{"formula": "F diffusion into the Al-terminated NiAl(100) surface", "case": "θ_F = 10.6 nm⁻² (7 atoms/cell), least-bound atom, IS: lowest subsurface minimum at depth ≤ 2.15 Å, FS: lowest minimum at depth 2.15–4.3 Å, rest of the adlayer still adsorbed", "xc": "r2SCAN+rVV10 on rescaled rev-vdW-DF2 geometries", "remark": "not checked against measurements; run without spin, though it may be magnetic; not the effective barrier, as the route passes a lower minimum that would trap the atom", "transition-state energy relative to the initial state, excluding zero-point energy [eV]": 2.98}